{"formula": "RuCoFe2P2", "sg": "Pmc21", "xc": "r2SCAN meta-GGA", "electron occupation of the 3p subshell per phosphorus atom": 3.6, "centroid of the occupied P 3p PDOS (EF = 0) [eV]": -5.96}
{"formula": "Co5CuTe8", "sg": "F-43m", "xc": "r2SCAN meta-GGA", "remark": "metallic, and in good metals electrons carry most of the heat", "Pugh's ratio B/G": 2.04, "longitudinal sound velocity vL [km/s]": 4.02, "speed of sound (transverse waves) [km/s]": 2.19, "mean acoustic wave velocity [km/s]": 2.44, "Debye temperature (ΘD) [K]": 260, "theoretical minimum κL [W m-1 K-1]": 0.60}